Calculated properties

When MgNb2B6 (space group P6/mmm) is calculated with PET-OMat-S (machine-learned potential) (remark: without LO-TO splitting), the highest optical phonon frequency at Γ is 839 cm⁻¹. When V3Ir5 (space group Amm2) is calculated with MACE-MPA-0 (machine-learned potential) (remark: without LO-TO splitting), the highest optical phonon frequency at Γ is 217 cm⁻¹.